Within r²SCAN, interstitial H in amorphous InGaZnO4 (cooled at 3 K/ps) (charge -1, with H bonded to Zn at 1.61 Å, Zn at 1.92 Å, and 2.48 Å from the nearest O) (remark: a learned potential made the glass; this method's wavenumbers just missed their lab check) is found to have a highest harmonic wavenumber of H of 1645 1/cm and a QTAIM charge of H of -0.45 e.